Computed values

- Cu3Er2KSe5 (space group Cmcm): r2SCAN shear modulus 31.3 GPa, Young's modulus 78.0 GPa, Poisson ratio 0.25, density 6.51 g/cm³, hydrostatic bulk modulus 51.4 GPa, universal anisotropy index 0.26
- Au4Nb (space group I4/mmm): r2SCAN electrons per atom (filled shells, Nb 4d) 4.3, band centre from the Fermi level (filled shells, Nb 4d) -2.42 eV, electrons per atom (filled shells, Au 5d) 9.7, band centre from the Fermi level (filled shells, Au 5d) -4.54 eV
- LaAu3Ge (space group Cm): r2SCAN interband ε2 (3 eV) 8.3, interband ε2 (5 eV) 7.7
- Y4CAs (space group C2/c): r2SCAN+rVV10 formation energy -0.7 eV/atom
- CoVAs (space group P-62m): r2SCAN states at the Fermi level per eV per atom of its element (V 3d) 0.86, states at the Fermi level per eV per atom of its element (Co 3d) 0.64, states at the Fermi level per eV per atom of its element (As 4s) 0.007, states at the Fermi level per eV per atom of its element (As 4p) 0.092
- Al2Ag4MgLa (space group R-3m): r2SCAN quadrupole coupling size (Mg) 1.26 MHz, highest NQR line (Mg) 0.377 MHz, field gradient Vzz (Al) 0.65 ×10²¹ V/m², field gradient's asymmetry (Al) 0.00, quadrupole coupling size (Al) 2.30 MHz, highest NQR line (Al) 0.691 MHz
- AmBa2NaO6 (space group Fm-3m): r2SCAN distance to the next conduction band 0.00 eV, distance to the next valence band 0.73 eV
- CsLuSe2O8 (space group P-3): r2SCAN bulk modulus 16 GPa
- CaY2Mg3 (space group P4/mmm): r2SCAN elastic constant (C11) 52.2 GPa, elastic constant (C12) 30.2 GPa, elastic constant (C13) 29.3 GPa, elastic constant (C33) 50.3 GPa, elastic constant (C44) 36.7 GPa, elastic constant (C66) 39.4 GPa
- CsOsH2Br8 (space group P-1): HSE06 calculated band gap 1.6 eV
- Au3CuY4 (space group Pmm2): r2SCAN elastic constant (C44) 29.9 GPa, elastic constant (C55) 0.8 GPa, elastic constant (C66) 44.5 GPa
- NaRa4CuO10C2 (space group I-42m): r2SCAN + SOC valence spin splitting 0.00 meV, conduction spin splitting 0.00 meV
- Eu(SO4)Cl (space group P21/c): r2SCAN resistivity times mean free path along worst axis 393 ×10⁻¹⁶ Ω m², spin polarisation of current 100 %
- Ru2NiY3 (space group P4/mmm): r2SCAN nearest neighbours (Y–Ru) 2.90 Å, nearest neighbours (Y–Ni) 2.93 Å
- C10H8Au2Br6N2 (space group C2/c): r2SCAN+rVV10 volume 16 Å³/atom
- MoI3 (space group P63/mcm): r2SCAN+U+rVV10 mean spins with what they induce (Mo) 3 μB